polar Pca2_1 Hf0.5Zr0.5O2(001) slab between the (110) faces of two molybdenum electrodes shorted together, 8-cation-layer film, cation-ordered, strained bcc Mo electrodes matching the film, abrupt single domain, cubic fluorite taken as zero polarization, Ta in place of Mo in the top electrode's first plane, the top interface at the tail of P by TASK on r2SCAN+rVV10 geometries (remark: not checked against measurements) => normal component of the electric field within the film (negative if directed against the polarisation) 1.3 MV/cm